Calculated properties

Calculations on ordered WS0.5Se1.5 (space group P3m1) ([1-100] axis strained uniaxially by +1%) with PBE+D3(BJ) yield an energy relative to the unstrained cell of 0.974 meV/atom and a uniaxial stress, positive in tension of 1.879 GPa.